Calculated properties

r²SCAN+rVV10 gives the etch step SF6(g) → F (on 2 Zr) + SF5 (on 1 O and 1 Zr) (SF6 breaking its S-F bond) on unmodified (001) face of monoclinic-phase ZrO₂ (surface unit cell of 1.07 nm²) (remark: the surface is metastable, as it has a lower form) a zero-point correction to the activation barrier (from the adsorbed state) of -0.12 eV, a zero-point correction to the transition-state energy (relative to the separated reactants) of -0.11 eV, a zero-point correction to the adsorption energy before reaction of 0.02 eV and a zero-point correction to the reaction energy (from the separated reactants to the product) of 0.01 eV.
r²SCAN on HSE06 geometries gives the Mg_Si–N_C center in 4H-SiC in P6₃mc (4H polytype, charge +1, spin 1, on the hexagonal site of C and the quasi-cubic site of Si, about Cs symmetry, nucleus: C with 3 Si at 1.85 to 1.86 Å and 1 Mg at 2.14 Å, 3.4 Å from the atom with the most spin) a net spin on the atom (in its Voronoi cell) of 0.308 electrons.
PBEsol at r²SCAN's lattice predicts that the C_P–V_P center in zinc-blende InP (charge 0, C1 symmetry, local vibrational mode: the 2nd highest of 3) has a harmonic wavenumber (64-site cell, one k-point) of 521 cm-1.
PBE0-D3(BJ)//ωB97X-D3(BJ) gives the reactant complex (RC) for the ligand-exchange reaction WH(O)₂Cl + AlH₃ → WH₂(O)₂ + AlH₂Cl in the gas phase (spin multiplicity 1) (remark: not checked against measurements) an enthalpy at 298 K relative to the separated reactants of -120.1 kJ/mol.
HSE06 on r²SCAN geometries predicts that interstitial H at the 90° Shockley partial in cubic Ge in Fd3̄m (Burgers vector 1/6⟨112⟩, line along ⟨110⟩, glide plane (111), core structure: glide set, with the single-period reconstruction, one defect per 16.1 Å of line) (remark: the same calculation in r2SCAN missed its lab check in Si; the clean core has a lower form, which was corrected for; an electronic state is unsure) has a binding energy to the dislocation (positive if they attract, Fermi level at mid-gap, charge -1 at the core and +1 in the bulk) of 1.00 eV and a binding energy to the dislocation (positive if they attract, charge -1) of 1.16 eV.
HSE06 predicts that B on Ge's site next to interstitial F in zinc-blende SiGe in F-43m (an ordered alloy, charge -1, spin 1/2, about Cs symmetry, nucleus: Si with 4 Ge at 2.36 to 2.41 Å, 2.36 Å from the atom with the most spin, mean of 2 alike) (remark: this charge is never the stable one; probably depends on the cell's size; the isotropic part lacks core polarization) has a principal ²⁹Si hyperfine value (smallest in size) of -73.2 MHz, a principal ²⁹Si hyperfine value (middle in size) of -73.8 MHz and a principal ²⁹Si hyperfine value (largest in size) of -82.6 MHz.
r2SCAN predicts that an O atom (bonded to 1 In and 3 Zn; 3.32 Å from the defect) at an O vacancy holding two H (charge 0; as two H on metals; the missing O was bonded to 2 In and 2 Zn; nearest metals Zn at 2.1 Å, Zn at 2.1 Å, In at 2.2 Å, In at 2.8 Å and Zn at 3.2 Å) in amorphous In-Zn oxide (In:Zn = 1:5) (remark: not checked against measurements; a learned potential made the glass; with the core hole its sign may differ) has an initial-state O 1s binding-energy shift (relative to its element's mean in the defect-free film) of 0.04 eV and an initial-state O 1s binding-energy shift (relative to the same atom without the defect) of 0.02 eV.
r²SCAN + T-matrix and Boltzmann transport predicts that bromine substituting for arsenic in zincblende indium monoarsenide in F-43m (charge state +2, free-carrier scattering neglected, defect concentration 1 × 10²⁰ cm⁻³) (remark: this method missed its lab check on dopants that give free carriers; the defect's scattering is probably a little low; the host's gap nearly or wholly closes in this functional) has a lattice thermal conductivity at 300 K (with only the defect's force-constant change) of 12.8 W/(m K).
PBEsol ΔSCF on r²SCAN+rVV10 geometries gives a C atom (in C2H5Zn; bonded to 3 H and C) of the adsorbed product of the step O-H* + ZnEt2 → O-ZnEt* + C2H6 on hydroxylated cubic bixbyite Y₂O₃(111) (3.1 bridging OH/nm²) (adsorption density 0.52 nm⁻²) (remark: its lab check passed, but had no case like this; the product may have lower forms) a core-level C 1s binding energy (from the vacuum level of the adsorbate-free surface, calibrated to one measured line) of 288.95 eV.
r²SCAN+rVV10 on r²SCAN geometries predicts that the recoil ejection of InCl from the surface of reconstructed amorphous InGaZnO₄ with OH, plus 0.9 HCl per nm² (whole InCl group kicked along the outward surface normal, 5 In–O bonds to the surface, group's In atom 1.94 Å below the topmost atom, 1.16 nm² cell, 0 K) (remark: not checked against measurements; a learned potential made the glass) has a frozen-atom removal energy (to take neutral InCl far away with every atom frozen) of 8.53 eV.
r²SCAN+rVV10 gives Se-site-doped 2H-WSe₂ (P63/mmc) with an atomic ratio Te/(Se + Te) of 2.08% (6.7×10²⁰ cm⁻³) (undoped r2SCAN+rVV10 cell shape and volume, layered bulk with periodically placed neutral dopants) (remark: not checked against measurements) a mean linear lattice strain if the cell were freed of 0.205 %, a lattice strain along c if the cell were freed of 0.348 %, a lattice strain perpendicular to c if the cell were freed of 0.133 %, a linear lattice strain per dopant density of 3.04 Å³ and a theoretical change in the band gap from the dopants' lattice strain alone of 0.015 eV.
HSE06 gives Cd_Ga in monoclinic Ga₂O₃ (ground-state structure at each charge state q) (remark: not checked against measurements) a relaxation volume (charge 0) of 9.9 Å³.
HSE06 predicts that the Au_Si–Crᵢ center in c-Si (charge 0, spin 3/2, about C3v symmetry, nucleus: Si with 4 Si at 2.32 to 2.42 Å and 1 Cr at 2.51 Å, 2.51 Å from the atom with the most spin, mean of 3 alike) (remark: may be spin-contaminated; sensitive to the k-mesh) has a net spin on the atom (in its Voronoi cell) of 0.072 electrons, a net s spin on the atom (in its PAW sphere) of -0.003 electrons, a net p spin on the atom (in its PAW sphere) of 0.012 electrons and a net d spin on the atom (in its PAW sphere) of 0.007 electrons.
r²SCAN+rVV10 predicts that an unsupported (101) nanosheet comprising 8 cationic layers of orthorhombic Pbcn-Hf₀.₅Zr₀.₅O₂ (indices based on a 4.9 × 5.7 × 5.2 Å unit cell, layered Hf/Zr ordering, 3 adsorbed H₂O per face, 41 Å² surface cell) (remark: this method missed its lab check; the bare film is only metastable) has an energy change from the bare film (per H2O taken up, negative if favorable) of -1.558 eV.
HSE06 at r²SCAN's lattice predicts that the Be_Al–Si_Al center in wurtzite AlN (charge state +1, Cs symmetry) has a mean distance from Be to 2 N neighbours (for the defect's Be) of 1.699 Å and a mean distance from Si to 4 N neighbours (for the defect's Si) of 1.776 Å.
harmonic transition-state theory on RPBE//rev-vdW-DF2 gives Ir(CH₂CHCH₂)₃* → Ir(CH₂CHCH₂)₂(CH₂CCH₂)* + H* on Ir(111) precovered with 3.1 CH₂CHCH₂/nm² (1.61 nm² surface supercell) (remark: may be too fast, as any rise to the separated fragments isn't counted; the reactant is unbound in this method, so this means little) a log10 of the forward rate constant in s⁻¹ (200 °C) of 5.5, a log10 of the forward rate constant in s⁻¹ (300 °C) of 7.0 and a log10 of the forward rate constant in s⁻¹ (400 °C) of 8.0.
transition-state theory on r²SCAN+rVV10 predicts that the reaction B-N + HCl → B-Cl + H-N of one molecule with one B-N bond in a-BN (sp²) (one bond chosen as representative, 1.44 Å long, coordination 3 N at the attacked B and 3 B at the leaving N, angles to the bond at that N 110° and 119°) (remark: not checked against measurements; the glass is a bond-switching model; may be several orders of magnitude too high; the highest of 2 saddles; a higher saddle may lie on the way; no tunnelling or back reaction) has a log10 of the rate constant in s⁻¹ (once the molecule is beside the bond, 25 °C) of -17.6 and a log10 of the rate per bond in s⁻¹ (in equilibrium with the gas at 1 bar, 25 °C) of -30.7.
RPBE on r²SCAN geometries predicts that Ta substituting for Pd in amorphous Pd₈₀Si₂₀ (averaged over sites) (remark: not checked against measurements; a learned potential made the glass) has a substitution energy (against bulk Ta and bulk Pd) of -0.04 eV.
HSE06 predicts that Al on Si's site next to P on Si's site in Si2N2O in Cmc21 (in its lowest form at each charge) (remark: not checked against measurements) has a relaxation volume (charge +1, Fermi level at the valence band top) of -0.5 Å³ and a relaxation volume (charge +1, Fermi level at the conduction band bottom) of 8.7 Å³.
r²SCAN+rVV10 gives the ligand transfer F* + AlCl3 → Cl* + AlFCl2, which hands Cl to a top Al atom (originally bonded to 4 F and 2 O) on AlOF in the amorphous phase (surface unit cell of 1.39 nm²) (remark: one site of one small amorphous model; the starting site has a lower form) a zero-point correction to the adsorption energy before reaction of 0.05 eV and a zero-point correction to the reaction energy (from the separated reactants to the separated products) of -0.01 eV.
harmonic transition-state theory on r²SCAN+rVV10//rev-vdW-DF2 gives the reaction Sc(Me-amd)Cp2* → ScCp2* + Me-amd* on Al/Sc-terminated Al3Sc(111) precovered with 10.3 Sc per nm² (2.03 nm² cell, Me-amd: N,N'-dimethylacetamidinate) (remark: the same calculation in rev-vdW-DF2 missed its lab check on clean surfaces' barriers; may include the slab's own magnetism; the program warned about an electronic state; an adsorbate's ring lies on the surface, and has nearly left its metal; an adsorbed state may be short-lived; it may split as it lands; the barrier may be far too high, as the path may not begin at the reactant's lowest pose; may be too fast, as any rise to the separated fragments isn't counted) a log10 of the forward rate constant in s⁻¹ (200 °C) of 3.4, a log10 of the forward rate constant in s⁻¹ (300 °C) of 5.1 and a log10 of the forward rate constant in s⁻¹ (400 °C) of 6.3.
r²SCAN+rVV10 gives the etch step (*N)2(*NH)SiF + HF(g) + NH3(g) → (*N)(*NH)SiF2 + *NH + NH3(g) (HF breaking the Si-N back bond (to *N), with NH3 as the proton's relay) on β-Si3N4(0001) with 6.0 NH2 and 6.0 NH per nm² (1.50 nm² cell) (remark: a proton is already shared or passed in the adsorbed state) a zero-point correction to the co-adsorption energy of both molecules before reaction of 0.16 eV.
RPBE ΔSCF on r²SCAN+rVV10 geometries predicts that a surface W atom (bonded to 10 W, and to N and Zr of the adsorbate; 0.1 Å above the adsorbate-free surface's top heavy atom) beside intact adsorbed ZrCp(NMe2)3 on bare W(110) (coverage 0.88 per nm²) (remark: its lab check passed, but had no case like this; partly dissociated, with a bond stretched by over 18%) has a core-level W 4f7/2 binding energy (from the Fermi level, calibrated to one measured line) of 31.17 eV and a core-level W 4f7/2 binding-energy shift (relative to the substrate's own line) of -0.22 eV.
HSE06 ΔSCF on r²SCAN+rVV10 geometries predicts that a C atom (in C5H7O2; bonded to 3 H and C; one of 2 alike) of reacted acetylacetone (enol) (split into C5H7O2 (on La) and H (on O)) on hexagonal La₂O₃ with a bare (0001) surface (adsorption density 0.83 nm⁻²) (remark: its lab check passed, but had no case like this; other products may be lower; a little less sure, as it converged slowly) has a core-level C 1s binding energy (from the vacuum level of the adsorbate-free surface, calibrated to one measured line) of 290.02 eV.